HSE06+D3 gives Er2PbI2 in R-3m (remark: 4f levels left out) a calculated VBM–CBM gap of 0.25 eV.